Computed values

According to hybrid DFT (HSE06), O on C's site with added H near the interface of SiO2 on the polar faces of 4H-SiC (4.2 Å into the 4H-SiC from interface 1, the Si face, (0001), of 4H-SiC against SiO2) (remark: one site in one model) has a net spin magnetic moment in charge state -1 of 0.00 Bohr magnetons.
According to hybrid DFT (HSE06), an O vacancy with added H near the interface of SiO2 on the polar faces of GaN (2.5 Å into the amorphous SiO2 from interface 1, the Ga face, (0001), of GaN against SiO2) (remark: one site in one model; the passivant doesn't stay bonded at the defect) has a net spin magnetic moment in charge state +1 of 0.00 Bohr magnetons, a d_min of the H atom (bond to O, q = +1) of 0.973 Å and an intrinsic atomic orbital (IAO) partial charge of H in charge state +1 of 0.40 e.
At the hybrid DFT (HSE06) level, substrate-free 1L 2H-MoSe2 containing an intralayer Al interstitial (remark: the same atoms are lower as another defect; the spin is unsure; such sites, shapes and spins missed their lab check) shows a net spin polarization N_↑ − N_↓ in the +1 charge state of 2 Bohr magnetons.
At the hybrid DFT (HSE06) level, an O vacancy with added H and Cl near the interface of SiO2 on Si(001) (model 2) (0.8 Å into the Si from interface 1) (remark: one site in one model) shows a net spin magnetic moment in charge state 0 of 0.00 Bohr magnetons.
At the hybrid DFT (HSE06) level, a vacant O site near the interface of the Al2O3/SiO2 stack on the (001) face of Si (Si(001)/a-SiO2, lower interface (#4), 0.0 Å into the SiO2, bonded to 2 Si) (remark: one site in one model) shows a net spin magnetic moment in charge state 0 of 0.00 Bohr magnetons and a d(Si–Si), shortest across the vacancy in the 0 charge state of 2.48 Å.
According to HSE06-D3(BJ) on r2SCAN+rVV10 geometries, one Cl atom on free-standing monolayer h-BN with a single N vacancy (the relaxed defect's two sides differ, and one is called the upper, at the transition state for passing through) has a net magnetic moment of 2 Bohr magnetons and a theoretical Γ-point band gap (71-atom sheet supercell) of 2.43 eV.
According to hybrid DFT (HSE06), the O-decorated N vacancy close to the interface of Si3N4 on Si(001) (2.1 angstroms inside the Si3N4 (amorphous) from interface 1) (remark: one site in one model) has a net spin magnetic moment in charge state 0 of 1 Bohr magnetons, a d_min of the O atom (bond to Si, q = 0) of 1.636 Å, an intrinsic atomic orbital (IAO) partial charge of O in charge state 0 of -0.89 e and a largest Hirshfeld atomic magnetic moment, on Si, in charge state 0 of 0.50 Bohr magnetons.
According to hybrid DFT (HSE06), Ga_Hf point defect close to the interface of amorphous HfO2 on amorphous In3GaZn2O8 (a-HfO2 side, 1.9 Å from interface 1, site with 8 O nearest neighbors) (remark: one site in one model) has a net spin magnetic moment in charge state -1 of 0.00 Bohr magnetons, a d_min of the Ga atom (bond to O, q = -1) of 1.857 Å and an intrinsic atomic orbital (IAO) partial charge of Ga in charge state -1 of 1.00 e.